{"compound": "monoclinic zirconium dioxide", "space_group": "P21/c", "system": "aluminum-for-zirconium substitution adjacent to a lanthanum-for-zirconium substitution (Al_Zr–La_Zr), charge -1, spin 1/2, about C1 symmetry, nucleus: Zr with 7 O at 2.03 to 2.36 Å, 2.15 Å from the atom with the most spin", "method": "r²SCAN on HSE06 geometries", "remark": "this charge is never the stable one; the isotropic part lacks core polarization; in a test radical the isotropic part was over 25% off the all-electron value", "⁹¹Zr dipolar hyperfine term T (A∥ = a_iso + 2T) [MHz]": -0.58}
{"compound": "HfZrO4 (HZO)", "space_group": "Pc", "system": "aluminum-for-hafnium substitution adjacent to an yttrium-for-hafnium substitution (Al_Hf–Y_Hf), polar orthorhombic phase, Hf and Zr in alternate (001) planes, charge -1, spin 1/2, about C1 symmetry, nucleus: Zr with 7 O at 2.02 to 2.33 Å, 2.33 Å from the atom with the most spin", "method": "r²SCAN on HSE06 geometries", "remark": "this charge is never the stable one; the isotropic part lacks core polarization; in a test radical the isotropic part was over 25% off the all-electron value", "⁹¹Zr dipolar hyperfine term T (A∥ = a_iso + 2T) [MHz]": -0.31}
{"compound": "zircon (ZrSiO4)", "system": "lanthanum-for-zirconium substitution (La_Zr), charge +1, spin 1, about C1 symmetry, nucleus: Zr with 8 O at 2.05 to 2.31 Å, 2.11 Å from the atom with the most spin", "method": "r²SCAN on HSE06 geometries", "remark": "the defect's images may have set the spin's place; the isotropic part lacks core polarization; in a test radical the isotropic part was over 25% off the all-electron value", "⁹¹Zr dipolar hyperfine term T (A∥ = a_iso + 2T) [MHz]": 0.21}
{"compound": "sapphire (aluminum oxide)", "system": "carbon-for-oxygen substitution adjacent to a zirconium-for-aluminum substitution (C_O–Zr_Al), charge 0, spin 1/2, about C1 symmetry, nucleus: Zr with 5 O at 2.00 to 2.18 Å and 1 C at 2.04 Å, part of the defect, 2.04 Å from the atom with the most spin", "method": "r²SCAN on HSE06 geometries", "remark": "the isotropic part lacks core polarization; in a test radical the isotropic part was over 25% off the all-electron value", "⁹¹Zr dipolar hyperfine term T (A∥ = a_iso + 2T) [MHz]": -24.8}
{"compound": "cubic yttria", "system": "fluorine-for-oxygen substitution adjacent to a zirconium-for-yttrium substitution (F_O–Zr_Y), charge +1, spin 1/2, on the Y site with 6 O at a mean 2.28 Å, about C1 symmetry, nucleus: Zr with 5 O at 2.06 to 2.25 Å, part of the defect and with the most spin", "method": "PBEsol on HSE06 geometries", "remark": "hardly checked against measurements for such a metal; the orbital term is left out, and may be large; the isotropic part lacks core polarization", "⁹¹Zr dipolar hyperfine term T (A∥ = a_iso + 2T) [MHz]": -9.17}
{"compound": "monoclinic hafnia", "system": "zirconium-for-hafnium substitution adjacent to the nitrogen interstitial (Zr_Hf–N_i), charge +2, spin 1/2, about C1 symmetry, nucleus: Zr with 7 O at 2.07 to 2.29 Å and 1 N at 2.40 Å, part of the defect, 2.4 Å from the atom with the most spin", "method": "DD-PBE0 on HSE06 geometries", "remark": "the isotropic part lacks core polarization", "⁹¹Zr dipolar hyperfine term T (A∥ = a_iso + 2T) [MHz]": 0.54}
{"compound": "α-quartz silica", "system": "zirconium-for-silicon substitution adjacent to the fluorine interstitial (Zr_Si–F_i), charge 0, spin 1/2, about C1 symmetry, nucleus: Zr with 4 O at 1.91 to 2.16 Å and 1 F at 2.07 Å, part of the defect, 2.16 Å from the atom with the most spin", "method": "HSE06", "remark": "the isotropic part lacks core polarization", "⁹¹Zr dipolar hyperfine term T (A∥ = a_iso + 2T) [MHz]": -1.17}